DFT results

formula & space group & system & method & remark & result \\
\hline
W2TiSe6 & P-6m2 & on the lattice of W2TiS6 & LDA & - & near-Fermi-level density of states (DOS, window half-width ≈ 0.2 eV) 0.219 states/eV per atom \\
Cr$_{2}$Co$_{3}$Ir$_{3}$ & Fmmm, #69 & [100] axis strained uniaxially by +0.75% & SOGGA & doubtful & near-Fermi-level density of states (DOS, window half-width ≈ 0.2 eV) 1.005 states/eV per atom; spin polarization near E$_{F}$ 25.04 %; maximum site-projected spin moment 1.553 μB \\
Fe3In & P63/mmc & spins 120° order & rev-vdW-DF2 & - & near-Fermi-level density of states (DOS, window half-width ≈ 0.2 eV) 1.464 states/eV per atom; maximum site-projected spin moment 1.999 μB; energy relative to the FM-initialized state 275.5 meV per Fe atom \\
Ti$_{6}$PtIn & Pm$\bar{3}$, #200 & - & SCAN+rVV10 & - & near-Fermi-level density of states (DOS, window half-width ≈ 0.2 eV) 1.039 states/eV per atom \\